{"compound": "Al2AsBi (110) surface", "space_group": "I-42d", "system": "film 10.6 angstroms in thickness", "method": "DFT-PBEsol", "surface energy per unit area [J/m²]": 0.60}